Computed values

Compound & Symmetry & Case & Functional & Remark & Height of the highest saddle point above the substitutional configuration of the diffusing atom [eV] \\
\hline
cubic Ta & Im$\bar{3}$m & interstitial Zn (Zn$_\text{i}$) diffusion & optB86b-vdW on r²SCAN geometries & the same calculation in r2SCAN missed its lab check & 3.78 \\
W & Pm-3n & Be migration by the interstitial mechanism & DFT-r2SCAN & this method missed its lab check & 2.97 \\